Compound  Symmetry  Case  Theory  Remark  Result
Pt  Fm-3m  Ti on Pt's site at the top of the slip by 1/6[11-2] on (111)  r²SCAN  -  Bader charge of Ti (on the site nearest the fault plane) 1.71 e; distance from Ti to its nearest atom (on the site nearest the fault plane) 2.717 Å; Bader charge of Ti (far from the fault) 1.71 e; distance from Ti to its nearest atom (far from the fault) 2.732 Å; relaxation volume (far from the fault) -0.8 Å³
a Si dangling bond (backed by two Si and one O) with P in place of the Si near the interface of SiO2 on Si(001)  -  1.3 Å into the Si from interface 1  r²SCAN  one site in one model; not checked against measurements  passivation reaction energy (negative if exothermic) exchanging atoms with black P and Si (Fermi level at mid-gap of Si) -0.38 eV
an O vacancy near the interface of amorphous HfO2 on amorphous InGaZn4O7  -  6.7 Å into the amorphous InGaZn4O7 from interface 1, at a site bonded to 2 Ga + 1 Zn  TASK  one site in one model; shallow levels aren't counted; a lower structure may be missing  stable charge with the Fermi level at the VBM of amorphous InGaZn4O7 2 e; stable charge with the Fermi level at the CBM of amorphous InGaZn4O7 0.00 e
2H-MoSe2 (space group P63/mmc) with V replacing 3.12% of the Mo atoms (5.0×10²⁰ cm⁻³)  -  bulk layered crystal, periodic array of neutral dopants, at the undoped r2SCAN+rVV10 lattice, no spin-orbit coupling  LAK on r2SCAN+rVV10 geometries  not checked against measurements  Fermi level below the valence band edge (undoped host with as many holes in rigid bands) 0.244 eV; density of states at the Fermi level (undoped host with as many holes in rigid bands) 3.2e+21 per eV per cm³
gaseous fluorotrimethylsilane (SiMe3F)  -  Si atom (bonded to F and 3 C), isolated molecule  r2SCAN ΔSCF on r2SCAN+rVV10 geometries  -  core-level Si 2p3/2 binding energy (from the vacuum level, calibrated to one measured line) 107.05 eV; core-level Si 2p3/2 binding-energy shift (relative to Si bonded to 4 H in gaseous SiH4) -0.05 eV; initial-state part of the Si 2p3/2 shift (relative to Si bonded to 4 H in gaseous SiH4) 0.17 eV; final-state (screening) part of the Si 2p3/2 shift (relative to Si bonded to 4 H in gaseous SiH4) -0.22 eV
amorphous Si3N4, surface groups: 4.3 NH2/nm² + 4.3 NH/nm²  -  reaction CF3C2H4SH → C3H4F3S* + H* (by S-H scission, opening one of the surface's Si-N bonds), 1.16 nm² cell  rev-vdW-DF2//r2SCAN+rVV10  not checked against measurements; its edge-sharing tetrahedra may be unusually reactive; one patch of a glass that a learned potential made; the slab has a lower form  reaction energy (from the separated reactants to the adsorbed products) -0.50 eV
Cu  Fm-3m  Al-F complex formed by replacing two Cu atoms with one Al and one F, 108-site supercell, 2.97 Å apart, on lattice sites 2.53 Å apart, sharing no host neighbours  PBEsol on rescaled r2SCAN geometries  the same calculation in r2SCAN missed its lab check on indium's pairs in Cu and Ag  binding energy (positive if they attract) 0.044 eV
an isolated pair of neutral As and Hg atoms  -  lowest electronic state found, relative to the separate atoms  scalar-relativistic CCSD(T)  not checked against measurements  interaction energy (0.5 Å apart) 3158.6 eV; interaction energy (0.6 Å apart) 1665.9 eV; interaction energy (0.7 Å apart) 949.8 eV; interaction energy (0.8 Å apart) 574.6 eV; interaction energy (0.9 Å apart) 356.7 eV; interaction energy (1 Å apart) 223.5 eV